(101) surface of α-cristobalite SiO2 with a single-silanol density of 4.9 nm⁻², C atom (in C12H34N4Zr; bonded to 3 H and N; C-N 1.46 Å; one of 3 alike) of reacted Zr(NEtMe)4 (turned into C12H34N4Zr (with H2 from the slab, on O)), areal coverage of 0.61 per square nanometer by r2SCAN ΔSCF on r2SCAN+rVV10 geometries (remark: not checked against measurements; other products may be lower) => ΔE_B C 1s relative to Zr(NEtMe)4 in the gas phase, C with 3 H and N neighbours, averaged over 4 atoms 0.30 eV, initial-state part of the C 1s shift (relative to C bonded to 3 H and N in gaseous Zr(NEtMe)4, a mean over 4 such atoms) 0.93 eV, final-state (screening) part of the C 1s shift (relative to C bonded to 3 H and N in gaseous Zr(NEtMe)4, a mean over 4 such atoms) -0.63 eV
Ni2Al3 (P-3m1), D513 structure, in tension along [2-1-10], other stresses relaxed by r2SCAN meta-GGA (remark: past the first instability in r2SCAN) => length of the most stretched Ni–Al bond at 17.5% tensile strain 2.793 Å, length of the most stretched Ni–Al bond at 20% tensile strain 2.839 Å, length of the most stretched Ni–Al bond at 22.5% tensile strain 2.886 Å, length of the most stretched Ni–Al bond at 25% tensile strain 2.935 Å, length of the most stretched Ni–Al bond at 27.5% tensile strain 2.982 Å
the reaction tmeda* → CH3N(CH3)CH2CHN(CH3)CH3* + H* on Al-terminated NiAl(100), tmeda: tetramethylethylenediamine by RPBE//rev-vdW-DF2 (remark: not checked against measurements) => ΔE_rxn (species adsorbed separately) -0.51 eV
oxygen vacancy near the Al2SiO5/GaN(0001) interface, 2.4 Å into the amorphous Al2SiO5 from interface 1, the Ga face, (0001), of GaN against Al2SiO5, total charge +1, reaction: among the atoms of Si-H-Si, a step that breaks O-Al, O-Si, O-Al and Si-H and forms O-H, Al-O and Si-Si by r2SCAN meta-GGA (remark: one path at one site in one model; the products have a lower arrangement; not checked against measurements) => ΔE_rxn 0.99 eV
a-In-Zn-O (cation ratio In:Zn = 5:1), O atom (bonded to 3 In and 1 Zn at 2.04 to 2.39 Å), defect-free, melt-quenched sample 3 by LAK on r2SCAN geometries (remark: such values missed their lab check; a learned potential made the glass) => ¹⁷O NMR quadrupolar coupling parameter C_Q 3.48 MHz
antipolar o-ZrO2 (001) film (Pbca, freestanding, 6 cation layers thick), indexed on a 10.1 × 5.3 × 5.1 Å cell, bare, doped with 2 N for O and 1 O vacancy per 53 Å² cell, dopants in the second cation layer by r2SCAN+rVV10 (remark: not checked against measurements; includes a lasting rearrangement of the host; includes a move of the O vacancy to the surface) => energy to dissolve nitrogen, consuming NH3 and producing H2O 2.755 eV per N, E_vac offset change vs. undoped film (dopant-side face − far face) 0.71 eV
a-In-Zn-O (cation ratio In:Zn = 2:1), O atom (neighbours In at 2.06 Å (which has 5 O), In at 2.17 Å (6 O), In at 2.20 Å (5 O), In at 2.27 Å (5 O); 2.39 Å from the defect) at an O vacancy holding one H (charge +1; as H on metal; the missing O was bonded to 4 In; nearest metals In at 1.9 Å, In at 2.1 Å, In at 2.4 Å, In at 2.6 Å and In at 3.3 Å) by LAK ΔSCF on r2SCAN geometries (remark: not checked against measurements; a learned potential made the glass; without the cell's charged background, about 0.2 eV higher per unit of positive charge) => ΔBE(O 1s) relative to the O mean in the defect-free film 0.33 eV
hexagonal vanadium disilicide (No. 180), free-standing 0.82 nm diameter [0001] nanowire, 27 atoms per unit cell, composition V9Si18 by r2SCAN meta-GGA (remark: magnetic here, unlike the bulk, perhaps spuriously) => maximum magnetic moment per atomic site 1.80 μ_B, min. on-site moment μ_min (negative if antiparallel to μ_max) -1.48 μ_B, net magnetic moment per 27-atom cell (sum of atomic moments) 2.94 μ_B
amorphous In-Ga oxide (In:Ga = 1:1), O atom (bonded to 1 In and 2 Ga; 2.75 Å from the defect) at an O vacancy with one H 2.6 Å away (charge -1; as H on metal; the missing O was bonded to 2 In and 1 Ga; the metals nearest to the vacant site are Ga at 1.6 Å, In at 1.9 Å, In at 2.0 Å, Ga at 3.6 Å and In at 3.7 Å) by r2SCAN meta-GGA (remark: not checked against measurements; a learned potential made the glass; metals trap two of the electrons, and in HSE06 such forms are almost never as stable as charge +1; without the cell's charged background, about 0.2 eV higher per unit of positive charge; with the core hole its sign may differ) => initial-state chemical shift of the O 1s binding energy from its mean in the defect-free film 0.00 eV, initial-state O 1s core-level binding energy shift relative to the same atom in the defect-free structure -0.24 eV
low-density amorphous InGaZnO4 (5.24 g/cm³), O atom (of a hydroxyl; neighbours Ga at 1.88 Å (which has 4 O), In at 2.18 Å (6 O); H at 0.969 Å; 0.97 Å from the defect) at interstitial H (charge +1; as a hydroxyl; nearest metals Ga at 2.4 Å, In at 2.6 Å, Zn at 2.7 Å, Ga at 2.9 Å and Zn at 3.4 Å) by r2SCAN with a full core hole (remark: such values missed their lab check; a learned potential made the glass) => O K-edge NEXAFS onset shift referenced to the same atom without the defect 2.32 eV, change in oxygen K-edge X-ray absorption centroid energy from that of the same atom without the defect 0.94 eV
Si3N4 (amorphous, surface F: 4.3 nm⁻², surface NH: 4.3 nm⁻²), etch step F2(g) → F (on a further H) + F (on a further N), with the surface's N-H parted, which frees HF (the first reaction of F2 near the Si-N back bond of (*N)3SiF), near the site: one N that starts bonded to Si at 1.74, Si at 1.77 and Si at 1.79 Å, 1.16 nm² cell by r2SCAN+rVV10 (remark: its edge-sharing tetrahedra may be unusually reactive; one patch of a glass that a learned potential made; one site of one small amorphous model; the surface is metastable, as it has a lower form) => ΔZPE_rxn (separated reactants → product) 0.06 eV
4H-SiC(000-1), with one H on each top C atom, after replacing 9.2 H per nm² by I, reaction H(surface) + 1/2 I2(g) → I(surface) + 1/2 H2(g), 0.98 nm² cell by RPBE//r2SCAN+rVV10 (remark: r2SCAN+rVV10 missed its lab check on metals; on the hexagonally stacked one of this polytype's two terraces; this coverage is unstable against its neighbours, or a lower structure was missed) => average ΔE of reaction over the coverage range from zero to the present coverage 2.18 eV